Calculated properties

Mg2Bi2S4IBr (Cm)
functional: r2SCAN+D3(BJ)-ATM
remark: doubtful: it includes the strain energy of another functional's geometry
ΔE_mix vs. C2/m MgBiS2Br and C2/m MgBiS2I: -2.669 meV atom⁻¹